First-principles data

Within HSE06 hybrid DFT, Mg_Hf-W_Hf in monoclinic hafnium oxide (charge +1, spin 1/2, about C1 symmetry, nucleus: O with 3 Hf at 2.03 to 2.14 Å, 2.79 Å from the atom with the most spin) (remark: this charge is never the stable one) is found to have a Fermi contact hyperfine coupling a_iso of ¹⁷O of -7.15 MHz, an anisotropic ¹⁷O hyperfine coupling constant b (A∥ = a + 2b) of -6.65 MHz, a ¹⁷O quadrupolar coupling constant C_Q of -1.15 MHz, an electric field gradient asymmetry parameter of 0.46, a net unpaired spin inside the atomic Voronoi polyhedron of 0.037 electrons and a N_s↑ − N_s↓ in the atom's PAW sphere of 0.001 electrons.
Within PBEsol on HSE06 geometries, Os on Zr's site in monoclinic ZrO2 (P21/c) (charge +1, spin 3/2, about C1 symmetry, nucleus: O with 1 Os at 1.94 Å and 2 Zr at 2.23 to 2.25 Å, 1.94 Å from the atom with the most spin) is found to have a Fermi contact hyperfine coupling a_iso of ¹⁷O of -1.36 MHz, an anisotropic ¹⁷O hyperfine coupling constant b (A∥ = a + 2b) of 5.15 MHz, a ¹⁷O quadrupolar coupling constant C_Q of -4.29 MHz and a net unpaired spin inside the atomic Voronoi polyhedron of 0.208 electrons.
Within DD-PBE0 on HSE06 geometries, Hᵢ-Hᵢ in theta-alumina (charge +1, spin 1/2, about C1 symmetry, nucleus: O with 4 Al at 1.82 to 2.00 Å, 2.25 Å from the atom with the most spin) (remark: this charge is never the stable one) is found to have a Fermi contact hyperfine coupling a_iso of ¹⁷O of -23.3 MHz, an anisotropic ¹⁷O hyperfine coupling constant b (A∥ = a + 2b) of -5.17 MHz, a ¹⁷O quadrupolar coupling constant C_Q of -0.88 MHz and a net unpaired spin inside the atomic Voronoi polyhedron of 0.028 electrons.